We ran PBEsol on LuZnSn2 (P4/nmm, tetragonal) and found that its elastic modulus C33 is 105.2 GPa, its elastic modulus C44 is 31.43 GPa, its isotropic Poisson ratio (VRH) is 0.294, its polycrystalline longitudinal sound velocity is 3.581 km s⁻¹, its v_t (polycrystal) is 1.935 km s⁻¹ and its θ_D from the mean sound velocity is 230.9 K.
We ran PET-OMAD-S+D3(BJ) (machine-learned potential) on Mg2SnSe4 (Fd-3m) (-0.8% biaxial strain in the (001) plane) and found that its strain energy per atom is 0.749 meV atom⁻¹ and its average in-plane normal stress (+ tensile, − compressive) is -0.633 GPa.
When C7H7Cl2CuN7 (P-1, triclinic) (3 GPa) is calculated with r2SCAN, the calculated VBM–CBM gap is 0.93 eV.
We ran PBEsol on Rh4NiCu (P3m1, trigonal) (-2.4% [0001] uniaxial strain) and found that its a-axis lattice constant is 2.670 Å, its lattice constant c is 12.37 Å, its density ρ is 11.60 g/cm3, its mean nearest-neighbor separation is 2.555 Å, its minimum distance from Ni to its nearest neighbors is 2.509 Å and its first-shell Ni bond distance (max.) is 2.670 Å.
We ran HSE06+D3 on C7H8N4S (P21, monoclinic) (biaxially strained by -1% in the (001) plane) and found that its first-shell H bond distance (max.) is 1.092 Å.
We ran r2SCAN+rVV10 on WHf2Se3Te3 (Cm) (at 4 GPa) and found that its mean atomic volume is 23.6 Å3/atom.
When SnCd3STe3 (P3m1, trigonal) (under biaxial strain of +1.6% in the (11-20) plane, other dimensions fixed) is calculated with HSE06, the calculated minimum direct band gap is 1.788 eV, the strain energy per atom is 3.398 meV atom⁻¹ and the average in-plane normal stress (+ tensile, − compressive) is 1.135 GPa.
When PbHg2SSe2 (Cmc21, orthorhombic) is calculated with PBEsol, the density ρ is 7.251 g/cm3, the mean nearest-neighbor separation is 2.608 Å, the a-axis lattice constant is 12.85 Å, the unit-cell parameter b is 8.178 Å, the lattice constant c is 6.959 Å and the ⟨d⟩ from the Pb site to its 4 NNs is 2.891 Å.
When Ba2CrNbO6 (Fm-3m, cubic) (+1.6% [111] uniaxial strain) is calculated with HSE06 (remark: not the ground state), the magnetic moment is 0.30 μB per atom.
We ran GW (G0W0 from HSE06) on Cu4AlGa3O8 (P1, triclinic) and found that its calculated minimum direct band gap is 1.921 eV.
When Ir2Ga2Sn (P-3m1, trigonal) is calculated with HSE06, the lowest ω_opt(Γ) (< 0 if imaginary) is 87.44 cm-1.
We ran BEEF-vdW on PbGe3Te4 (R3m) (at 2 GPa) and found that its calculated VBM–CBM gap is 0.67 eV.
We ran PBEsol on HfZrAg (P4/mmm, tetragonal) and found that its lowest ω_opt(Γ) (< 0 if imaginary) is 65.01 cm-1.
We ran PBEsol+DMFT on Nb3VAs4Te4 (C2, monoclinic) (4 GPa) and found that its largest screened d-shell local moment in the paramagnetic phase is 1.627 Bohr magnetons and its largest equal-time local magnetic moment of any d shell is 2.356 Bohr magnetons.
We ran PBEsol on ScMnPt2 (P4/mmm, tetragonal) (under biaxial strain of -3.6% in the (001) plane, other dimensions fixed) and found that its density of states within about 0.2 eV of the Fermi energy is 0.508 states/eV per atom, its average Fermi velocity is 4.072 10⁵ m/s, its near-E_F spin polarization is -57.40 %, its largest local spin magnetic moment μ_spin is 3.406 Bohr magnetons, its element-resolved orbital moment for the most magnetic element is 0.043 Bohr magnetons and its strain energy per atom is 54.74 meV atom⁻¹.
We ran PET-MAD-S 1.6+D3(BJ) (machine-learned potential) on Sc2Bi2Sb2Te9 (Cm, monoclinic) and found that its ΔE_f is -0.62 eV per atom.